| crystal | space group | case | method | electron affinity [eV] |
|---|---|---|---|---|
| sodium beryllium phosphide (NaBeP) | P4/nmm | (100) face, 11.2 Å thin film | DFT-PBEsol | 2.33 |